First-principles data

Q: What does r²SCAN give for an ordered alloy with Si on 1 of 8 N sites in GaN in P63mc, #186 (wurtzite structure, neutral Ga8N7Si cell of symmetry P3m1, in tension along [0001], other stresses relaxed)?
A: The shortest Ga-N distance (among the unstrained crystal's neighbours, at the highest stress) is 1.98 Å, the longest Ga-N distance (among the unstrained crystal's neighbours, at the highest stress) is 2.39 Å, the shortest Ga-Si distance (among the unstrained crystal's neighbours, at the highest stress) is 2.29 Å and the longest Ga-Si distance (among the unstrained crystal's neighbours, at the highest stress) is 2.35 Å.